formula, space group, case, method, result
CoNiB, #46, "manganese-for-cobalt substitution, 25% Mn-doped", optB88-vdW, density of states within about 0.4 eV of the Fermi level 0.898 states/eV per atom; spin polarisation near the Fermi level -17.70 %; net spin moment of the cell 4.44 μB; largest spin moment on one atom 2.645 μB
SnSi3C2Ge2, #156, -, r2SCAN+SOC, density of states within about 0.4 eV of the Fermi level 0.095 states/eV per atom